Calculated properties

* YCaSeS [R3m, No. 160]: SevenNet-0 (machine-learned potential) volume 24 Å³ per atom